DFT results

With r2SCAN, we obtain for a Zn atom (neighbours O at 1.84, 1.87 and 1.94 Å; nearest metal Ga at 2.71 Å; 2.36 Å from the defect) at an O vacancy (charge +2; the missing O was bonded to 1 In, 1 Ga and 1 Zn; nearest metals In at 2.3 Å, Zn at 2.4 Å, Ga at 2.7 Å, Zn at 2.9 Å and Zn at 3.5 Å) in amorphous InGaZnO4 of low density (4.75 g/cm³) (remark: not checked against measurements; a learned potential made the glass; includes a lasting rearrangement of the glass; without the cell's charged background, about 0.2 eV higher per unit of positive charge; with the core hole its sign may differ) an initial-state Zn 1s binding energy relative to the average for zinc in the defect-free film of 0.95 eV and an initial-state contribution to the Zn 1s binding energy shift, referenced to the same atom with no defect present of 1.32 eV.